{"compound": "W4Os8GaSn3", "space_group": "I4/mmm", "method": "r²SCAN", "remark": "doubtful: it includes the strain energy of another functional's geometry", "enthalpy of mixing ΔH_mix from the P4/mmm end members WOs2Ga and WOs2Sn [meV/atom]": 17.72}